S diffusion along the Ir(111)/Al-terminated α-Al2O3(0001) coincidence interface, matched at 3:1 surface cells, rotated by 30°, Al2O3 strained by -1.1% and -1.1%
functional: RPBE
remark: the same calculation in r2SCAN missed its lab check; an idealized interface; the cell's two interfaces act on each other across the thin layer
energy of substitutional S relative to the lowest-energy S configuration there: 0.00 eV
energy of the S–vacancy pair on the Ir lattice sites above the S ground-state configuration there: 0.14 eV
relative stability of the S interstitial/interstitialcy (energy above the lowest-energy S state there): 1.15 eV